Calculated properties

| crystal | space group | case | functional | remark | result |
|---|---|---|---|---|---|
| bixbyite indium oxide | Ia-3 | complex formed by substitutional Hf on the In site and substitutional Mg on the In site, charge +1, spin 1/2, on the In site with 6 O at a mean 2.18 Å and the In site with 6 O at a mean 2.19 Å, about C1 symmetry, nucleus: Hf with 6 O at 2.04 to 2.18 Å, part of the defect, 4.98 Å from the atom with the most spin | DD-PBE0 on HSE06 geometries | - | site spin magnetisation (Voronoi-cell integration) 0.000 electrons |
| Zr_Mo defect 4.6 Å below the Mo(100) surface | - | - | rev-vdW-DF2 | this method missed its lab check on pure metals | E_sub (Zr replacing Mo, solid Zr and Mo as references) 0.15 eV |
| clean Ag(111) | - | ordered monolayer of the phosphonic acid C12H24F3O3P (R-PO(OH)2 → RPO3H* + ½ H2, R = 12,12,12-trifluorododecyl), 4.63 molecules per nm², 1 per cell | rev-vdW-DF2 | this kind of calculation missed its lab check; such tilts were far too large | chain tilt θ_t away from the perpendicular to the surface 37 ° |
| hydroxylated α-Al2O3(0001) surface with 15.3 nm⁻² of bridging OH | - | reaction O-H* + O-Ta(NMe2)4* → (O)2Ta(NMe2)3* + HNMe2 (later ligand exchange; following O-H* + Ta(NMe2)5 → O-Ta(NMe2)4* + HNMe2; the grafted Ta is bonded to one O of the surface), 1.37 nm² cell | transition-state theory on RPBE//r2SCAN+rVV10 | r2SCAN+rVV10 missed its lab check on barriers; a lower path may exist | log₁₀(k/s⁻¹) for barrier crossing at 100 °C 1.1; log₁₀(k/s⁻¹) for barrier crossing at 200 °C 3.6; log₁₀(k/s⁻¹) for barrier crossing at 300 °C 5.3; log₁₀(k/s⁻¹) for barrier crossing at 400 °C 6.4 |
| clean rutile GeO2 (110) surface | - | ordered monolayer of the alcohol C12H26O (R-OH → RO* + H*, R = dodecyl, H* on a surface anion), 4.2 molecules per nm², 3 per cell | r2SCAN+rVV10 on rev-vdW-DF2 geometries | this kind of calculation missed its lab check; sensitive to the slab's thickness; such changes were mostly too negative; protons moved, so the layer isn't quite the equation's product | work function change upon coating (vacuum level shift, no band bending) -2.27 eV |
| N2H4 adsorbed on Ru(0001) precovered with 1.3 cod per nm² | - | 1.59 nm² cell, cod: 1,5-cyclooctadiene | optB88-vdW//rev-vdW-DF2 | the same calculation in rev-vdW-DF2 missed its lab check on clean surfaces | adsorption energy E_ads (negative = bound) -1.21 eV |
| bare (100) surface of ZrN | - | ordered monolayer of the phosphonic acid C8H19O3P (R-PO(OH)2 → RPO3H* + ½ H2, R = octyl), 3.82 molecules per nm², 2 per cell | rev-vdW-DF2 | not checked against measurements | energy change per molecule on reaction of the gas with the uncoated surface (negative if energy is released) -4.43 eV; energy change per unit area on reaction of the gas with the uncoated surface (negative if energy is released) -16.9 eV/nm²; substrate work function before coating 2.73 eV |
| a-In–Ga–Zn–O with cation ratio In:Ga:Zn = 1:3:6 | - | O atom (bonded to 2 Ga and 1 Zn; 2.72 Å from the defect) at an O vacancy holding one H (charge -1; as H on metal; the missing O was bonded to 1 Ga and 3 Zn; nearest metals Ga at 1.8 Å, Zn at 2.0 Å, Zn at 2.0 Å, Zn at 2.6 Å and In at 3.3 Å) | HSE06 on r2SCAN geometries | such values missed their lab check; a learned potential made the glass; it may ionize in a larger cell; metals trap two of the electrons, and in HSE06 such forms are almost never as stable as charge +1 | NQCC C_Q for ¹⁷O 4.54 MHz |
| protonolysis reaction In(OH)Cl2(g) + H2O(g) → In(OH)2Cl(g) + HCl(g) | - | - | ωB97X-D3(BJ) | - | ΔS_rxn at 298 K and 1 bar -9.8 J/(mol K); ΣZPE(products) − ΣZPE(reactants) -6.6 kJ/mol |
| F-covered monoclinic HfO2(-111), 18.3 F atoms/nm² | - | reaction Hf(NH2)2* + F* + NH3(g) → Hf(NH2)3* + HF(g) at a top Hf atom (originally bonded to 6 F; already out on the surface, 6.3 Å from its lattice site), in a rebuilt form of the surface, 1.31 nm² cell | rev-vdW-DF2//r2SCAN+rVV10 | not checked against measurements; the surface has many rebuilt forms, and lower ones may exist; the surface is metastable, as it has a lower form | ΔE_rxn for the ligand-uptake step 0.65 eV |
| β-Ga2O3 | C2/m | Au on Ga's site, octahedral Ga site, neutral, 1e20 defects/cm³ | HSE06 (partly with r2SCAN force constants) + T-matrix and Boltzmann transport | the same calculation in r2SCAN missed its lab check | average defect scattering rate of 1.5 THz phonons from mass contrast alone 2.3 ns⁻¹; average defect scattering rate of 2 THz phonons from mass contrast alone 14 ns⁻¹; average defect scattering rate of 3 THz phonons from mass contrast alone 100 ns⁻¹; average defect scattering rate of 4 THz phonons from mass contrast alone 55 ns⁻¹; average defect scattering rate of 6 THz phonons from mass contrast alone 28 ns⁻¹ |
| lateral Mo diffusion within the coincidence-lattice interface of Rh(111) on N-terminated TiN(111) | - | matched at 16:13 surface cells, rotated by 13.9°, TiN strained by -0.4% and -0.4% | r2SCAN | this method missed its lab check; an idealized interface | substitutional molybdenum energy relative to the most stable molybdenum state there 0.00 eV; energy of the Mo_Rh–V_Rh pair relative to the most stable Mo state there 0.42 eV |